DFT results

DFT-r2SCAN run on V3MoRh6 in No. 11 finished: volume = 14 Å³/atom
DFT-r2SCAN run on Eu5Sn3H in No. 140 finished: states at the Fermi level per eV per atom of its element (Eu 5d) = 0.33, states at the Fermi level per eV per atom of its element (Eu 4f) = 1.32, states at the Fermi level per eV per atom of its element (Sn 5s) = 0.005, states at the Fermi level per eV per atom of its element (Sn 5p) = 0.61, states at the Fermi level per eV per atom of its element (H 1s) = 0.010
DFT-r2SCAN run on La2Rh4Sn3Bi in P-4m2 finished: quadrupole coupling size (Bi) = 334 MHz, highest NQR line (Bi) = 55.6 MHz
DFT-r2SCAN run on Ti4O3N in Pm-3m finished: states at the Fermi level per eV per atom of its element (Ti 3d) = 1.03, states at the Fermi level per eV per atom of its element (O 2p) = 0.097, states at the Fermi level per eV per atom of its element (N 2p) = 0.10
r2SCAN+rVV10 run on ZrI2 in No. 2 finished: magnetic moment = 0.0 μB/atom
DFT-r2SCAN run on Zr6In2C in No. 123 finished: bulk modulus = 112 GPa
DFT-r2SCAN run on VNi5Pt2 in No. 55 finished: mean Bader basin volume (V) = 8.9 Å³, mean Bader basin volume (Ni) = 10.6 Å³, mean Bader basin volume (Pt) = 17.1 Å³
r2SCAN+rVV10 run on rock-salt CdTe in No. 225 finished: colour CIELAB (L*) = 70, colour CIELAB (a*) = 0.00, colour CIELAB (b*) = -5, colour CIELAB (C*) = 5